Calculations on the molybdenum rhenium sulfide Mo3ReS8 (Imm2, no. 44) (+2% biaxial strain parallel to (010)) with r²SCAN+D3(BJ) yield a density of states within about 0.4 eV of the Fermi level of 0.311 states/eV per atom, an energy relative to the unstrained cell of 8.619 meV/atom and a mean in-plane stress, positive in tension of 3.891 GPa.

Calculations on the Ru-Ir-Co compound Ru2Ir5Co5 (P3m1, no. 156) (+2% biaxial strain parallel to (10-10)) with PET-OMat-S (machine-learned potential) yield an energy relative to the unstrained cell of 14.67 meV/atom and a mean in-plane stress, positive in tension of 8.607 GPa.

Calculations on Al6Ga2P7N (Cm, no. 8) (sheared by +4.5% between the [001] and [010] axes) with PW91 yield a calculated smallest direct gap of 0.600 eV.

With EAM (force field), we obtain for the Co-Cu compound CoCu (I41/amd, no. 141) a bulk modulus of 145 GPa.

With PET-OMAD-S (machine-learned potential), we obtain for the vanadium tungsten nitride VWN (P4/nmm, no. 129) a formation energy of -0.48 eV/atom.

Calculations on the manganese bromide MnBr2 (C2/m, no. 12) with rev-vdW-DF2 yield a volume of 26.2 Å³/atom.

Calculations on RuNiSi2 (Pmc21) with GGA-PBEsol yield a volume of 12.6 Å³/atom.

Calculations on the aluminum indium gallium oxide AlInGa2O6 (P-3m1, no. 164) (-1.5% biaxial strain parallel to (10-10)) with GGA-PBE yield a lattice constant c of 11.92 Å, a density of 5.760 g/cm³, a mean distance to the nearest neighbour of 1.967 Å, a shortest distance from Ga to its first shell of neighbours of 1.873 Å, a longest distance from Ga to its first shell of neighbours of 1.994 Å and a strain normal to the (10-10) plane of 1.676 %.

Calculations on the zinc tantalum oxide ZnTa2O6 (P42/mnm, no. 136) with GGA-PBEsol yield a hole mass (harmonic mean over directions) of 1.807 m_e.

With GGA-PBEsol, we obtain for Sr2SeSO2 (Cc, no. 9) an electron effective mass of 0.74 m_e.

With GGA-PBEsol, we obtain for WHfSi2O8 (Imm2, no. 44) a formation energy of -2.54 eV/atom.

Calculations on the La-Ni-Ga compound LaNiGa2 (Cmmm, no. 65) with GGA-PBEsol yield a volume of 19.2 Å³/atom.